Ta3Be2 (P4/mbm): calculated and measured properties

Lattice constant c. Calculations give 3.311 Å with DFT-PBEsol. In the lab it is 3.32 Å (U3Si2 type).

Density. Calculations give 13.47 g/cm³ with DFT-PBEsol, 13.11 g/cm³ with DFT-PBE, 13.33 g/cm³ with r²SCAN+rVV10 and 13.24 g/cm³ with DFT-r2SCAN. In the lab it is 13.27 g/cm³ (X-ray density).

Superconducting temperature. Calculations give 2.5 K with Eliashberg theory (on r²SCAN's linear response, with PBEsol's spin-orbit correction), by isotropic Eliashberg theory. Measurements give 1 K (tetragonal).

Band gap. Calculations give 0.00 eV with DFT (LDA), 0.00 eV with DFT-PBEsol, 0.00 eV with r²SCAN+rVV10, 0.00 eV with DFT-PBE and 0.00 eV with DFT-r2SCAN. Measurements give 0 eV (tetragonal, a metal, no gap).

Lattice constant a. Calculations give 6.455 Å with DFT-PBEsol. In the lab it is 6.5 Å (U3Si2 type).